{"compound": "takedaite (tricalcium borate)", "system": "electrons", "method": "HSE06 + spin-orbit coupling", "thermopower S with 1e+18 carriers/cm³ at 900 K [uV/K]": -556, "thermopower S with 1e+19 carriers/cm³ at 900 K [uV/K]": -359, "thermopower S with 1e+20 carriers/cm³ at 900 K [uV/K]": -175}
{"compound": "PdPt3Se8", "space_group": "R-3m", "system": "holes", "method": "r2SCAN + spin-orbit coupling", "remark": "The undoped crystal's own electrons and holes change the coefficient by 10 μV/K or more up to 10²⁰ per cm³ at 300 K, up to 10²⁰ at 600 K and up to 10²¹ at 900 K, and the second set's often at heavier doping and lower temperature too. Those values, of which some even have their sign reversed, hang on the overlap, and on giving electrons and holes the same relaxation time. r2SCAN can close a real gap. HSE06 gives these bands a gap of 0.06 eV", "thermopower S with 1e+18 carriers/cm³ at 900 K [uV/K]": -35, "thermopower S with 1e+19 carriers/cm³ at 900 K [uV/K]": -33, "thermopower S with 1e+20 carriers/cm³ at 900 K [uV/K]": -8, "thermopower S with 1e+21 carriers/cm³ at 900 K [uV/K]": 93}
{"compound": "Bi₃InTa₄O₁₆", "space_group": "P1", "system": "electrons", "method": "r2SCAN + spin-orbit coupling", "thermopower S with 1e+18 carriers/cm³ at 900 K [uV/K]": -743, "thermopower S with 1e+19 carriers/cm³ at 900 K [uV/K]": -544, "thermopower S with 1e+20 carriers/cm³ at 900 K [uV/K]": -346, "thermopower S with 1e+21 carriers/cm³ at 900 K [uV/K]": -150}
{"compound": "CaGe(PO₄)₂", "space_group": "C2/c", "system": "electrons", "method": "r2SCAN + spin-orbit coupling", "thermopower S with 1e+18 carriers/cm³ at 900 K [uV/K]": -643, "thermopower S with 1e+19 carriers/cm³ at 900 K [uV/K]": -446, "thermopower S with 1e+20 carriers/cm³ at 900 K [uV/K]": -261, "thermopower S with 1e+21 carriers/cm³ at 900 K [uV/K]": -128}
{"compound": "BiMg₂AlO₆", "space_group": "R3", "system": "electrons", "method": "r2SCAN + spin-orbit coupling", "thermopower S with 1e+18 carriers/cm³ at 900 K [uV/K]": -542, "thermopower S with 1e+19 carriers/cm³ at 900 K [uV/K]": -346, "thermopower S with 1e+20 carriers/cm³ at 900 K [uV/K]": -165, "thermopower S with 1e+21 carriers/cm³ at 900 K [uV/K]": -51}
{"compound": "Ba₂TeSe₂", "space_group": "I4/mmm", "system": "electrons", "method": "HSE06 + spin-orbit coupling", "thermopower S with 1e+18 carriers/cm³ at 900 K [uV/K]": -649, "thermopower S with 1e+19 carriers/cm³ at 900 K [uV/K]": -451, "thermopower S with 1e+20 carriers/cm³ at 900 K [uV/K]": -260, "thermopower S with 1e+21 carriers/cm³ at 900 K [uV/K]": -111}
{"compound": "C₄H₆ClLiN₂", "space_group": "Pca2₁", "system": "holes", "method": "HSE06 + spin-orbit coupling", "thermopower S with 1e+18 carriers/cm³ at 900 K [uV/K]": 751, "thermopower S with 1e+19 carriers/cm³ at 900 K [uV/K]": 553, "thermopower S with 1e+20 carriers/cm³ at 900 K [uV/K]": 353, "thermopower S with 1e+21 carriers/cm³ at 900 K [uV/K]": 144}
{"compound": "silver hexafluorogermanate (Ag₂GeF₆)", "space_group": "P2₁/c", "system": "holes", "method": "r2SCAN + spin-orbit coupling", "remark": "The holes are so heavy that they may hop rather than move in bands, which the calculation assumes", "thermopower S with 1e+18 carriers/cm³ at 900 K [uV/K]": 933, "thermopower S with 1e+19 carriers/cm³ at 900 K [uV/K]": 735, "thermopower S with 1e+20 carriers/cm³ at 900 K [uV/K]": 536, "thermopower S with 1e+21 carriers/cm³ at 900 K [uV/K]": 338}
{"compound": "half-Heusler yttrium platinum antimonide", "system": "holes", "method": "HSE06 + spin-orbit coupling", "thermopower S with 1e+18 carriers/cm³ at 900 K [uV/K]": 218, "thermopower S with 1e+19 carriers/cm³ at 900 K [uV/K]": 298, "thermopower S with 1e+20 carriers/cm³ at 900 K [uV/K]": 143}
{"compound": "SrYAgTe₂Se", "space_group": "Cmcm", "system": "holes", "method": "r2SCAN + spin-orbit coupling", "remark": "The undoped crystal's own electrons and holes change the coefficient by 10 μV/K or more up to 10¹⁸ per cm³ at 900 K, and the second set's often at heavier doping and lower temperature too. Those values hang on the gap, and on giving electrons and holes the same relaxation time. r2SCAN usually makes a gap too narrow. HSE06 gives these bands a gap of 1.37 eV", "thermopower S with 1e+18 carriers/cm³ at 900 K [uV/K]": 599, "thermopower S with 1e+19 carriers/cm³ at 900 K [uV/K]": 414, "thermopower S with 1e+20 carriers/cm³ at 900 K [uV/K]": 227, "thermopower S with 1e+21 carriers/cm³ at 900 K [uV/K]": 82}
{"compound": "caesium platinide (Cs₂Pt)", "space_group": "P6₃/mmc", "system": "electrons", "method": "HSE06 + spin-orbit coupling", "thermopower S with 1e+18 carriers/cm³ at 900 K [uV/K]": -770, "thermopower S with 1e+19 carriers/cm³ at 900 K [uV/K]": -572, "thermopower S with 1e+20 carriers/cm³ at 900 K [uV/K]": -374, "thermopower S with 1e+21 carriers/cm³ at 900 K [uV/K]": -178}
{"compound": "LaAuO₃", "space_group": "Pbcm", "system": "electrons", "method": "r2SCAN + spin-orbit coupling", "thermopower S with 1e+18 carriers/cm³ at 900 K [uV/K]": -816, "thermopower S with 1e+19 carriers/cm³ at 900 K [uV/K]": -618, "thermopower S with 1e+20 carriers/cm³ at 900 K [uV/K]": -420, "thermopower S with 1e+21 carriers/cm³ at 900 K [uV/K]": -228}
{"compound": "In2AsP", "space_group": "P-4m2", "system": "holes", "method": "r2SCAN + spin-orbit coupling", "remark": "The undoped crystal's own electrons and holes change the coefficient by 10 μV/K or more up to 10¹⁸ per cm³ at 600 K and up to 10¹⁹ at 900 K, and the second set's often at heavier doping and lower temperature too. Those values hang on the gap, and on giving electrons and holes the same relaxation time. r2SCAN usually makes a gap too narrow. HSE06 gives these bands a gap of 0.81 eV", "thermopower S with 1e+18 carriers/cm³ at 900 K [uV/K]": 66, "thermopower S with 1e+19 carriers/cm³ at 900 K [uV/K]": 442, "thermopower S with 1e+20 carriers/cm³ at 900 K [uV/K]": 271, "thermopower S with 1e+21 carriers/cm³ at 900 K [uV/K]": 118}
{"compound": "LaScTeO₆", "space_group": "P-31c", "system": "holes", "method": "HSE06 + spin-orbit coupling", "thermopower S with 1e+18 carriers/cm³ at 900 K [uV/K]": 848, "thermopower S with 1e+19 carriers/cm³ at 900 K [uV/K]": 649, "thermopower S with 1e+20 carriers/cm³ at 900 K [uV/K]": 451, "thermopower S with 1e+21 carriers/cm³ at 900 K [uV/K]": 256}
{"compound": "strontium hydrogen selenite (Sr(HSeO₃)₂)", "space_group": "P-1", "system": "holes", "method": "r2SCAN + spin-orbit coupling", "thermopower S with 1e+18 carriers/cm³ at 900 K [uV/K]": 769, "thermopower S with 1e+19 carriers/cm³ at 900 K [uV/K]": 570, "thermopower S with 1e+20 carriers/cm³ at 900 K [uV/K]": 373, "thermopower S with 1e+21 carriers/cm³ at 900 K [uV/K]": 180}
{"compound": "SbAs₃Se₆", "space_group": "P2₁/m", "system": "electrons", "method": "HSE06 + spin-orbit coupling", "thermopower S with 1e+18 carriers/cm³ at 900 K [uV/K]": -481, "thermopower S with 1e+19 carriers/cm³ at 900 K [uV/K]": -353, "thermopower S with 1e+20 carriers/cm³ at 900 K [uV/K]": -165, "thermopower S with 1e+21 carriers/cm³ at 900 K [uV/K]": -55}